Al1 Nb1 (Cmcm, orthorhombic)
functional: GGA-PBEsol
ΔEf: -0.2 eV atom⁻¹